Simulation summary

## Co5NbSc4 in P4/mmm, tetragonal
r2SCAN meta-GGA results
ΔHf: -0.27 eV per atom

## Ir5VHf6 in Cmmm, orthorhombic
r2SCAN meta-GGA results
ΔHf: -0.85 eV per atom

## MnY3Ca3Se8 in R-3m, rhombohedral
r²SCAN+rVV10 results
ΔHf: -2.04 eV per atom

## InNb2Ta in P4/mmm, tetragonal
r2SCAN meta-GGA results
ΔHf: -0.04 eV per atom

## TiCaSb2 in R-3m, rhombohedral
r²SCAN+rVV10 results
ΔHf: -0.81 eV per atom

## C2H10CrN2O4 in P212121
r²SCAN+U+rVV10 results
ΔHf: -0.69 eV per atom

## USF in P4/nmm, tetragonal
r2SCAN meta-GGA results
ΔHf: -2.89 eV per atom

## Sn4GaMg3Ba2 in P-4m2, tetragonal
r2SCAN meta-GGA results
ΔHf: -0.51 eV per atom

## UNd2Se5 in Pnma, orthorhombic
r²SCAN+rVV10 results
ΔHf: -1.99 eV per atom

## AuAg2Mg3Sc2 in P-4m2, tetragonal
r2SCAN meta-GGA results
ΔHf: -0.34 eV per atom

## C3H3O3F4 in C2/c
r²SCAN+rVV10 results
ΔHf: -1.27 eV per atom

## La2In3NpTe6 in C2/m
r²SCAN+rVV10 results
ΔHf: -1.11 eV per atom

## Ir4Ni5W in P-1, triclinic
r2SCAN meta-GGA results
ΔHf: -0.05 eV per atom

## YAg2InS4 in Imma
r2SCAN meta-GGA results
ΔHf: -1.01 eV per atom

## NaCdVO4 in Cmcm
r2SCAN meta-GGA results
ΔHf: -2.13 eV per atom

## Cs2Mg2W3O12 in P213
r2SCAN meta-GGA results
ΔHf: -2.56 eV per atom